Simulation summary

Q: What does r2SCAN+U give for CaVSi2O6 (C2/c)?
A: The NN Si–O separation is 1.59 Å, the NN V–O separation is 2.11 Å and the NN Ca–O separation is 2.32 Å.